Calculations on aqueous [Cu(C6H4N3)(H2O)4]⁺ (square pyramidal, doublet, ligand bound by 1 ring N; ligand, in any protonation state: benzotriazole) with B3LYP-D4/C-PCM with no outer waters yield a Cu-N(ring) coordination bond length of 1.948 Å, a length of the shortest Cu–OH₂ bond of 2.002 Å and a d_max(Cu–OH2) of 2.257 Å.

With B3LYP-D4/C-PCM with no outer waters, we obtain for aqueous [Cu(C3H4N2)2(H2O)4]²⁺ (octahedral, doublet, ligand bound by 2 ring N, protonated at ring N ×2; ligand, in any protonation state: imidazole) a Cu-N(ring) coordination bond length of 1.989 Å, a length of the shortest Cu–OH₂ bond of 2.067 Å and a d_max(Cu–OH2) of 2.425 Å.

Calculations on the water-solvated [Cu(C₂H₂N₃)(H₂O)] complex (linear, singlet, ligand bound by 1 ring N; ligand, in any protonation state: 1,2,3-triazole) with B3LYP-D4/C-PCM with no outer waters yield a Cu-N(ring) coordination bond length of 1.868 Å and a copper–water bond length of 1.921 Å.